Formula  Symmetry  Case  Method  Calculated VBM–CBM gap [eV]
BaZnTe2O7  Ama2  biaxially strained by -3% in the (001) plane  HSE06 hybrid DFT  3.9
TaAs2  P6222  -  HSE06 hybrid DFT  0.0
ScZr2Al  P4/mmm  -  HSE12  0.0
YScIn6  P4/mmm  -  HSE06 hybrid DFT  0.0
ZnInGaTe2Se2  C2  -  N12  0.8
BeCuGaTe3  Cm  -  revPBE0+SOC  1.7
W2N  Pnnm  with the lattice vectors of Nb2N  r2SCAN meta-GGA  0.0
TiPd2Zn  I4/mmm  -  r2SCAN meta-GGA  0.0
BaPtAlIn  Cm  -  HSE06 hybrid DFT  0.0
SrCdIn2Ge  I4mm  -  r2SCAN+SOC  0.0
Hf3SnO8  Immm  -  DD-r2SCANH  5.5
Ti4GaSiC2  P-6m2  -  HISS  0.0